one-shot HSE06 on r²SCAN+rVV10 orbitals and geometries gives a free-standing (001) slab of polar orthorhombic (Pca21) HfO2 with 2 cation layers (polar axis: c, adsorbates: none, face labels: as-cut polarization) (remark: not checked against measurements; the film left that phase as it relaxed, and what it became depends on the search) an excess energy per surface area (mean of both faces, relative to the crystal) of 1.255 J/m² and an energy relative to the bulk monoclinic (P21/c) phase of 1097.7 meV per cation.